Computed values

Within transition-state theory on optB88-vdW//r2SCAN+rVV10 (no better than guessing on published processes), the initial uptake of (cyclopentadienyl)tris(dimethylamido)hafnium after the inhibitor isopropanol (100 Pa; a full layer wherever it stays) on clean (110) surface of tungsten in comparison with amorphous SiO2 bearing 4.1 OH per square nanometer (precursor at 10 Pa) (remark: r2SCAN+rVV10 missed its lab check on sticking probabilities; first steps on ideal surfaces, not a film's selectivity; one patch of a glass that a learned potential made; the slab has a lower form; this approach missed its lab check on selectivity; uptake on SiO2 is rough; uptake on W(110) is rough) is found to have a log10 of the uptake rate on W(110) over that on SiO2 (150 °C) of -24.9, a log10 of the uptake rate on W(110) over that on SiO2 (250 °C) of -22.3 and a log10 of the uptake rate on W(110) over that on SiO2 (350 °C) of -20.4.